Simulation summary

HSE06 (partly with r2SCAN force constants) + T-matrix and Boltzmann transport run on 3C-SiC, zinc replacing carbon (Zn(C)), charge +4, Zn relaxed off the site, like an interstitial beside a vacancy, no free-carrier scattering, 1e20 defects/cm³ (remark: the same calculation in r2SCAN missed its lab check on dopants that give free carriers; the defect's scattering is probably a little low; may not be converged in the phonon mesh; from a small supercell, whose images affect the defect strongly) finished: lattice thermal conductivity at 300 K (free paths limited by boundaries to 20 nm) = 27.0 W/(m K), lattice thermal conductivity at 300 K (free paths limited by boundaries to 100 nm) = 51.5 W/(m K), lattice thermal conductivity at 300 K (free paths limited by boundaries to 1000 nm) = 75.2 W/(m K)
PBEsol (partly with r2SCAN force constants) + T-matrix and Boltzmann transport run on baddeleyite-type HfO2, iron replacing hafnium (Fe(Hf)), charge -1, 5 unpaired electrons, no free-carrier scattering, 1e20 defects/cm³, averaged over directions (remark: the same calculation in r2SCAN missed its lab check on dopants that give free carriers; leaves out scattering by the defect's spin or reorientation; the host's anharmonic force constants fit less well than usual) finished: lattice thermal conductivity at 300 K (with only the defect's mass change) = 12.4 W/(m K)
r2SCAN + T-matrix and Boltzmann transport run on ZnInGaO4 [R3m], scandium replacing gallium (Sc(Ga)), ordered model, neutral, 1e20 defects/cm³, averaged over directions (remark: this method missed its lab check; the real, disordered material conducts heat much less well) finished: lattice thermal conductivity at 300 K (free paths limited by boundaries to 20 nm) = 5.65 W/(m K), lattice thermal conductivity at 300 K (free paths limited by boundaries to 100 nm) = 10.2 W/(m K), lattice thermal conductivity at 300 K (free paths limited by boundaries to 1000 nm) = 17.2 W/(m K)
r2SCAN + T-matrix and Boltzmann transport run on cubic diamond (C), nitrogen in an interstitial position (N(i)), neutral, 1 unpaired electron (remark: this method missed its lab check; leaves out scattering by the defect's spin or reorientation) finished: lattice thermal conductivity at 300 K (1e17 defects/cm³) = 2330 W/(m K), lattice thermal conductivity at 300 K (1e18 defects/cm³) = 2240 W/(m K), lattice thermal conductivity at 300 K (1e19 defects/cm³) = 1730 W/(m K), lattice thermal conductivity at 300 K (1e20 defects/cm³) = 848 W/(m K), lattice thermal conductivity at 300 K (1e21 defects/cm³) = 354 W/(m K)
HSE06 (partly with r2SCAN force constants) + T-matrix and Boltzmann transport run on α-Al2O3 [R-3c], silicon in an interstitial position (Si(i)), charge +4, no free-carrier scattering, 1e20 defects/cm³, averaged over directions (remark: the same calculation in r2SCAN missed its lab check on dopants that give free carriers; the defect's scattering is probably a little low) finished: lattice thermal conductivity at 300 K (free paths limited by boundaries to 20 nm) = 9.50 W/(m K), lattice thermal conductivity at 300 K (free paths limited by boundaries to 100 nm) = 14.7 W/(m K), lattice thermal conductivity at 300 K (free paths limited by boundaries to 1000 nm) = 21.9 W/(m K)
HSE06 (partly with r2SCAN force constants) + T-matrix and Boltzmann transport run on B1 MgO, gadolinium replacing magnesium (Gd(Mg)), charge +1, no free-carrier scattering, 1e20 defects/cm³ (remark: the same calculation in r2SCAN missed its lab check on dopants that give free carriers; the defect's scattering is probably a little low) finished: lattice thermal conductivity at 300 K (with only the defect's force-constant change) = 44.5 W/(m K)
PBEsol (partly with r2SCAN force constants) + T-matrix and Boltzmann transport run on β-Si3N4, lithium replacing silicon (Li(Si)), charge -3, no free-carrier scattering, averaged over directions (remark: the same calculation in r2SCAN missed its lab check on dopants that give free carriers; the defect's scattering is probably a little low; this method makes the pure crystal's conductivity far too high) finished: lattice thermal conductivity at 300 K (1e17 defects/cm³) = 163 W/(m K), lattice thermal conductivity at 300 K (1e18 defects/cm³) = 160 W/(m K), lattice thermal conductivity at 300 K (1e19 defects/cm³) = 142 W/(m K), lattice thermal conductivity at 300 K (1e20 defects/cm³) = 83.6 W/(m K), lattice thermal conductivity at 300 K (1e21 defects/cm³) = 32.1 W/(m K)
HSE06 (partly with r2SCAN force constants) + T-matrix and Boltzmann transport run on diamond cubic Si [Fd-3m], substitutional oxygen impurity (O(Si)), neutral, O relaxed off the site, like an interstitial beside a vacancy, 1e20 defects/cm³ (remark: the same calculation in r2SCAN missed its lab check; from a small supercell, whose images affect the defect strongly) finished: lattice thermal conductivity at 300 K (free paths limited by boundaries to 20 nm) = 11.8 W/(m K), lattice thermal conductivity at 300 K (free paths limited by boundaries to 100 nm) = 20.1 W/(m K), lattice thermal conductivity at 300 K (free paths limited by boundaries to 1000 nm) = 27.5 W/(m K)
PBEsol (partly with r2SCAN force constants) + T-matrix and Boltzmann transport run on wurtzite AlN, sodium in an interstitial position (Na(i)), charge +1, no free-carrier scattering, averaged over directions (remark: the same calculation in r2SCAN missed its lab check on dopants that give free carriers; the defect's scattering is probably a little low) finished: lattice thermal conductivity at 300 K (1e17 defects/cm³) = 312 W/(m K), lattice thermal conductivity at 300 K (1e18 defects/cm³) = 310 W/(m K), lattice thermal conductivity at 300 K (1e19 defects/cm³) = 286 W/(m K), lattice thermal conductivity at 300 K (1e20 defects/cm³) = 191 W/(m K), lattice thermal conductivity at 300 K (1e21 defects/cm³) = 79.2 W/(m K)
HSE06 (partly with r2SCAN force constants) + T-matrix and Boltzmann transport run on wurtzite ZnO [P63mc], F on O's site, charge +1, no free-carrier scattering, averaged over directions (remark: the same calculation in r2SCAN missed its lab check on dopants that give free carriers; the defect's scattering is probably a little low) finished: lattice thermal conductivity at 300 K (1e17 defects/cm³) = 54.1 W/(m K), lattice thermal conductivity at 300 K (1e18 defects/cm³) = 54.0 W/(m K), lattice thermal conductivity at 300 K (1e19 defects/cm³) = 52.8 W/(m K), lattice thermal conductivity at 300 K (1e20 defects/cm³) = 44.7 W/(m K), lattice thermal conductivity at 300 K (1e21 defects/cm³) = 25.7 W/(m K)
HSE06 (partly with r2SCAN force constants) + T-matrix and Boltzmann transport run on c-BN, fluorine in an interstitial position (F(i)), charge -1, no free-carrier scattering, 1e20 defects/cm³ (remark: the same calculation in r2SCAN missed its lab check on dopants that give free carriers; the defect's scattering is probably a little low) finished: lattice thermal conductivity at 300 K (with only the defect's force-constant change, as if it had no mass) = 381 W/(m K)
HSE06 (partly with r2SCAN force constants) + T-matrix and Boltzmann transport run on wurtzite InN [P6_3mc], oxygen replacing nitrogen (O(N)), charge +1, no free-carrier scattering, 1e20 defects/cm³, averaged over directions (remark: the same calculation in r2SCAN missed its lab check on dopants that give free carriers; the defect's scattering is probably a little low) finished: lattice thermal conductivity at 300 K (free paths limited by boundaries to 20 nm) = 12.1 W/(m K), lattice thermal conductivity at 300 K (free paths limited by boundaries to 100 nm) = 32.0 W/(m K), lattice thermal conductivity at 300 K (free paths limited by boundaries to 1000 nm) = 69.5 W/(m K)